Computed values

formula  space group  functional  ⟨d⟩ from the Y site to its 4 NNs [Å]
monoclinic YAlGa₂N₄ (yttrium aluminum gallium nitride)  Pm, No. 6  DFT-PBE  2.209